DFT results

| formula | symmetry | method | calculated bandgap [eV] |
|---|---|---|---|
| Ba$_{6}$Sr$_{8}$Ni | R$\bar{3}$, no. 148 | r2SCAN | 0.00 |
| CdZnSi$_{2}$As$_{4}$ | I$\bar{4}$, no. 82 | GW (G0W0@r2SCAN) | 1.78 |
| molybdenum triboride | R$\bar{3}$m, no. 166 | r2SCAN | 0.00 |
| Fr$_{2}$PuO$_{5}$ | P4/mmm, no. 123 | r2SCAN+rVV10 | 0.43 |
| LaAcIn$_{2}$Se$_{4}$ | P2/m, no. 10 | HSE06 | 1.51 |
| Li8MnO6 | R-3 | HSE06 | 3.71 |
| KPbP | P6$_{3}$mc, no. 186 | HSE06 | 0.94 |
| Cs$_{2}$TiSe$_{2}$S | P$\bar{1}$, no. 2 | HSE06 | 2.22 |